First-principles data

α-cristobalite SiO₂ cut along the (101) plane and hydroxylated to 4.9 Q³ Si–OH groups per nm², etch step (*O)2GeF2 + H2O(g) → (*O)GeF2(OH) + *OH (H2O breaking the Ge-O back bond; once the site has reacted with 1 HF; Ge in place of the reacting Si atom), 1.63 nm² cell by HSE06-D3(BJ)//r2SCAN+rVV10 (remark: not checked against measurements) → adsorption energy ΔE_ads of the unreacted species (more negative = more strongly bound) -0.44 eV, energy of the product state with respect to the non-interacting reactants -0.01 eV, energy change on forming the product from the separated reactants at the most favourable site identified -0.29 eV